Computed values

compound & space group & case & functional & remark & result \\
\hline
(10$\bar{1}$0)-oriented Sr$_3$HfTi$_2$O$_9$ surface & P$\bar{3}$m1, No. 164 & outermost layer a half layer of O, subsurface SrTiO, 2 O and SrHfO, from the bulk band edges & r2SCAN & - & E$_{vac}$ − E$_{VBM}$ 6.69 eV \\
(100)-oriented TaMnP surface & Pnma, No. 62 & outermost layer a half layer of Ta, subsurface Mn & r2SCAN & - & WF 3.70 eV \\
Ba2GeO4 & P21/c & Ge vacancy & r²SCAN with HSE06 band edges & further charges may be stable & transition level ε(3+/2+) measured from the VBM 0.82 eV; transition level ε(3+/2+) measured down from the CBM 5.01 eV; transition level ε(2+/+) measured from the VBM 1.68 eV; transition level ε(2+/+) measured down from the CBM 4.14 eV; transition level ε(+/0) measured from the VBM 2.28 eV; transition level ε(+/0) measured down from the CBM 3.55 eV \\
MgSiP$_2$ & Pna2$_1$, No. 33 & electron self-trapping & r2SCAN & no self-trapped carrier was found & self-trapping energy 0.00 eV \\